First-principles data

With r2SCAN+rVV10, we obtain for ordered CdTe$_{0.5}$Se$_{0.5}$ (P$\bar{4}$m2) an average net Bader charge per Cd atom of 0.71 e, an average net Bader charge per Te atom of -0.61 e and an average net Bader charge per Se atom of -0.81 e. Calculations on NbPdP (Pnma) with r²SCAN yield an average net Bader charge per Nb atom of 1.21 e, an average net Bader charge per Pd atom of -0.36 e and an average net Bader charge per P atom of -0.85 e. Calculations on RaSr3Cl8 (I4/mmm) with r2SCAN+rVV10 yield an average net Bader charge per Ra atom of 1.65 e, an average net Bader charge per Sr atom of 1.66 e and an average net Bader charge per Cl atom of -0.83 e. With r²SCAN, we obtain for SrTaO3 (P4/mbm) an average net Bader charge per Sr atom of 1.62 e, an average net Bader charge per Ta atom of 2.59 e and an average net Bader charge per O atom of -1.40 e. Calculations on Na$_{2}$Cd$_{2}$O$_{3}$ (P2$_{1}$/c) with r²SCAN yield an average net Bader charge per Na atom of 0.86 e, an average net Bader charge per Cd atom of 1.11 e and an average net Bader charge per O atom of -1.31 e. Calculations on Ba$_{3}$Pd$_{2}$P$_{2}$ (Immm) with r2SCAN+rVV10 yield an average net Bader charge per Ba atom of 1.24 e, an average net Bader charge per Pd atom of -0.60 e and an average net Bader charge per P atom of -1.27 e. Calculations on Sr2Cu5Al5 (Pmmm) with r²SCAN yield an average net Bader charge per Sr atom of 1.30 e, an average net Bader charge per Cu atom of -1.06 e and an average net Bader charge per Al atom of 0.54 e. Calculations on Sr$_{4}$CaAl$_{9}$ (R$\bar{3}$m) with r²SCAN yield an average net Bader charge per Sr atom of 1.22 e, an average net Bader charge per Ca atom of 1.34 e and an average net Bader charge per Al atom of -0.69 e. With r²SCAN, we obtain for Bi2GaTaO7 (Imma) an average net Bader charge per Bi atom of 2.02 e, an average net Bader charge per Ga atom of 2.02 e, an average net Bader charge per Ta atom of 3.03 e and an average net Bader charge per O atom of -1.30 e. Calculations on Au$_{2}$Bi (I4/mmm) with r²SCAN yield an average net Bader charge per Au atom of -0.32 e and an average net Bader charge per Bi atom of 0.63 e. Calculations on PtCOCl$_{2}$ (P4$_{2}$/m) with r2SCAN+rVV10 yield an average net Bader charge per Pt atom of 0.69 e, an average net Bader charge per C atom of 1.17 e, an average net Bader charge per O atom of -1.16 e and an average net Bader charge per Cl atom of -0.35 e. With r²SCAN, we obtain for PrCdTl (P6$_{3}$/mmc) an average net Bader charge per Pr atom of 1.36 e, an average net Bader charge per Cd atom of -0.35 e and an average net Bader charge per Tl atom of -1.01 e. Calculations on Zr2RhZn (Amm2) with r²SCAN yield an average net Bader charge per Zr atom of 1.46 e, an average net Bader charge per Rh atom of -1.78 e and an average net Bader charge per Zn atom of -1.14 e. Calculations on ordered W$_{0.125}$Mo$_{0.875}$ (R$\bar{3}$m) with r²SCAN yield an average net Bader charge per W atom of -0.18 e and an average net Bader charge per Mo atom of 0.03 e. With r²SCAN, we obtain for LaAgZn (Pnma) an average net Bader charge per La atom of 1.38 e, an average net Bader charge per Ag atom of -0.96 e and an average net Bader charge per Zn atom of -0.42 e. Calculations on Ca$_{2}$Ni$_{4}$GaSi$_{3}$ (P$\bar{4}$m2) with r²SCAN yield an average net Bader charge per Ca atom of 1.38 e, an average net Bader charge per Ni atom of -0.66 e, an average net Bader charge per Ga atom of 0.13 e and an average net Bader charge per Si atom of -0.08 e. With r2SCAN+rVV10, we obtain for MnTa2S6 (C2/m) an average net Bader charge per Mn atom of 1.00 e, an average net Bader charge per Ta atom of 2.06 e and an average net Bader charge per S atom of -0.85 e. Calculations on GdSi (Pnma) with r²SCAN yield an average net Bader charge per Gd atom of 1.31 e and an average net Bader charge per Si atom of -1.31 e. Calculations on Sr3Pt8Sn (R3m) with r²SCAN yield an average net Bader charge per Sr atom of 1.38 e, an average net Bader charge per Pt atom of -0.60 e and an average net Bader charge per Sn atom of 0.67 e. With r²SCAN, we obtain for Ba3CaAm2O9 (P-3m1) an average net Bader charge per Ba atom of 1.60 e, an average net Bader charge per Ca atom of 1.56 e, an average net Bader charge per Am atom of 2.39 e and an average net Bader charge per O atom of -1.24 e. Calculations on Ho$_{2}$RhGe$_{2}$ (C2/m) with r²SCAN yield an average net Bader charge per Ho atom of 1.56 e, an average net Bader charge per Rh atom of -1.20 e and an average net Bader charge per Ge atom of -0.96 e. With r²SCAN, we obtain for Sr$_{2}$PtSn$_{6}$ (P$\bar{3}$m1) an average net Bader charge per Sr atom of 1.35 e, an average net Bader charge per Pt atom of -1.18 e and an average net Bader charge per Sn atom of -0.25 e. With r²SCAN, we obtain for Dy$_{6}$CrSi$_{2}$S$_{14}$ (P1) an average net Bader charge per Dy atom of 1.98 e, an average net Bader charge per Cr atom of 1.20 e, an average net Bader charge per Si atom of 2.72 e and an average net Bader charge per S atom of -1.32 e. With r²SCAN, we obtain for Ca$_{2}$BiF$_{2}$ (I4/mmm) an average net Bader charge per Ca atom of 1.56 e, an average net Bader charge per Bi atom of -1.38 e and an average net Bader charge per F atom of -0.87 e.